ScAl3N4 [Pm-3m] was studied in GGA-PBEsol, where its mean atomic volume equals 9.2 Å^3/atom.
HfNb2CN2 [P-3m1] was studied in GGA-PBE, where its mean atomic volume equals 11.4 Å^3/atom.